First-principles data

Crystal	Method	Remark	Result
lone F ad-atom on Ni(100)	RPBE	-	shortest adatom–Ni bond length at the saddle point of the hop with the lowest activation energy 2.00 Å; height above the topmost atom of the clean surface at the saddle point of the lowest-barrier hop 1.41 Å; QTAIM (Bader) charge at the saddle point of the lowest-barrier hop -0.69 e; adatom spin moment magnitude (Hirshfeld) at the lowest-barrier hopping saddle point 0.07 μB
lone Nb ad-atom directly on NiAl(110), with no layer in between	r2SCAN+rVV10	-	nearest-neighbour distance to Ni at the preferred adsorption site 2.32 Å; elevation above the unadsorbed surface's outermost atom at the energetically lowest site 1.53 Å; Bader charge in the most favourable adsorption site -0.10 e; absolute value of the Hirshfeld-projected spin moment on the adatom, most stable site 0.00 μB
isolated Zr atom on pristine Pnma-NiSi(010) (b < a, c)	r2SCAN+rVV10	the adatom is metastable, as it's lower once it enters or rearranges the surface; the thin slab distorts; the surface is metastable, as it has a lower form	nearest-neighbour distance to Ni at the preferred adsorption site 2.52 Å; elevation above the unadsorbed surface's outermost atom at the energetically lowest site 1.12 Å; Bader charge in the most favourable adsorption site 1.42 e; absolute value of the Hirshfeld-projected spin moment on the adatom, most stable site 0.00 μB